Simulation summary

crystal & space group & theory & result \\
\hline
Sr3Mg4Sn4 & Immm & r2SCAN & shortest Mg–Sn bond length 2.92 angstrom; shortest Sr–Sn bond length 3.46 angstrom \\
KBi2 & #227 & r2SCAN+rVV10 & ⟨ε2^inter⟩ (800–2500 nm) 38 \\
CoMn2RuN4 & #1 & r2SCAN & shear elastic modulus 48.4 GPa; Young's modulus (Y) 128 GPa; Poisson ratio (ν) 0.32; volumetric mass density 6.41 g/cm^3; K 112 GPa; universal anisotropy index A^U 1.6 \\
K2Sc2UTe6 & #12 & r2SCAN+rVV10 & K 3p orbital occupancy per atom 6.0; VBM-referenced center of mass of the occupied K 3p partial DOS -14.24 eV; Sc 3d orbital occupancy per atom 1.6; U 6d orbital occupancy per atom 2.5; U 5f orbital occupancy per atom 2.9; VBM-referenced center of mass of the occupied U 5f partial DOS -0.70 eV \\
Cu4Zn2Ga3 & C2/m & r2SCAN & Cu 3d contribution to N(EF) in states per eV per Cu atom 0.086; Zn 3d contribution to N(EF) in states per eV per Zn atom 0.010; Ga 4s contribution to N(EF) in states per eV per Ga atom 0.083; Ga 4p contribution to N(EF) in states per eV per Ga atom 0.35 \\
Ag4Zn5Al2 & P2/m & r2SCAN & unscreened plasma frequency 6.38 eV; r.m.s. Fermi speed 10.3 ×10⁵ m/s; bulk resistivity × electron mean free path 13.5 ×10⁻¹⁶ Ω m²; lowest Drude plasma frequency 5.81 eV; max. plasma freq. 6.81 eV; ρλ product along the best axis 12.5 ×10⁻¹⁶ Ω m² \\
K3Cu2MgCl9 & #164 & HSE06 & calculated minimum vertical gap between the valence and conduction bands 1.07 eV \\
RbCuCl4 & #14 & r2SCAN+rVV10 & shortest Cu–Cl bond length 2.15 angstrom; shortest Rb–Cl bond length 3.29 angstrom \\